compound & space group & system & theory & result \\
\hline
CuTaRuCo5 & Pmm2 & - & DFT (PBEsol) & theoretical density 11.37 g/cc; average nearest-neighbor distance 2.492 Å; a 3.604 Å; unit-cell parameter b 3.617 Å; cell length c 7.175 Å; mean bond length between the Cu site and its 12 nearest neighbours 2.512 Å \\
Al$_3$AsSb$_2$ & Imm2 & - & WC & hole eff. mass (directional harmonic avg.) 0.167 m_e \\
NiAsSe$_3$ & C2/m & - & rev-vdW-DF2 & shortest Se–neighbor distance in the first coordination shell 2.410 Å; longest Se bond length in the first coordination shell 2.683 Å \\
PbMgSeTe & P3m1 & at 3 GPa & DFT (PBEsol) & hole eff. mass (directional harmonic avg.) 0.407 m_e \\